Simulation summary

A (001) film of Sr5Sn2 (about 8 Å thick, with Pb for the outermost Sn) was studied in DFT (r2SCAN), where its calculated bandgap equals 0.15 eV. Within hybrid DFT (HSE06), ordered PbSe0.4Te0.6 (space group I4/mmm, tetragonal) is found to have a calculated bandgap of 0.86 eV. Within hybrid DFT (HSE06), a (110) film of VNi (thickness ≈ 9 Å, indexed as {100} in the underlying cubic cell) is found to have a calculated bandgap of 0.00 eV. Within hybrid DFT (HSE06), the V4Al3 (100) surface (space group I4/mmm, tetragonal) (6.2 Å slab) is found to have a calculated bandgap of 0.00 eV. A (001) film of Sc2NiAl4Si2 (≈9-Å-thick layer with the outermost Sc substituted by Lu, indices in the ordered crystal's lattice basis) was studied in PBEsol+DMFT, where its calculated bandgap equals 0.00 eV. Within mTASK, a sheet of CrPS3Te (space group C2/m) (1 layer) is found to have a calculated bandgap of 1.55 eV. the LiBi3O4At2 (110) surface (space group Amm2, orthorhombic) (4.0 Å slab) was studied in hybrid DFT (HSE06), where its calculated bandgap equals 2.71 eV. The (001) surface of CaSe2O5 (space group C2/c) (5.4 Å film) was studied in hybrid DFT (HSE06), where its calculated bandgap equals 5.24 eV.